We ran DFT (LDA) on a neutral vacancy on the Se sublattice (VSe) in tetragonal Pb₂SSe in P4/mmm (32-atom cell, from the pure elements) and found that its E_form is 2.0 eV.
We ran DD-r2SCANH on an As-on-Se substitution (AsSe) (site 1 of 4) in trigonal CrW₂Se₄Te₂ in P3m1 (1 in 16) (remark: doubtful: the moment doesn't fit the electron count, so bands are partly filled on this k-mesh) and found that its calculated ε(lowest unoccupied) − ε(highest occupied) is 0.000 eV, its total magnetization of the cell is 12.5 Bohr magnetons and its largest atomic spin magnetic moment is 3.264 Bohr magnetons.